Computed values

TaTiCo2 [Pmmm], 3 + 3 superlattice
functional: MACE-MPA-0 (machine-learned potential)
energy of formation: -0.24 eV/atom

orthorhombic ordered NbSe₀.₅S₀.₅ [Pmm2], 1/1 superlattice
functional: PET-OMat-S (machine-learned potential)
volume: 17.0 Å³/atom

monoclinic AgAuP₂O₄ [Pm], 1/1 superlattice
functional: HSE06+D3
volume: 15.6 Å³/atom

orthorhombic Zr₄RuRh₃ [Amm2]
functional: r²SCAN+D3(BJ)
volume: 17.6 Å³/atom

monoclinic Fe₃CoPdPt [P2/m], 1/1 superlattice
functional: DFT-PBEsol
density of states within about 0.4 eV of the Fermi level: 0.729 states/eV per atom
spin polarisation near the Fermi level: -37.96 %
largest spin moment on one atom: 2.807 μB

orthorhombic Ca₂PN₃ [Cmc2₁]
functional: SevenNet-0 (machine-learned potential)
elastic Debye temperature: 565.0 K

tetragonal BaSrGa₆Al₂ [P4mm], 1/1 superlattice
functional: DFT-PBEsol
density of states within about 0.4 eV of the Fermi level: 0.283 states/eV per atom

tetragonal CeSnO₄ [P4/mmm], 1/1 superlattice
functional: DFT-r2SCAN
energy of formation: -2.53 eV/atom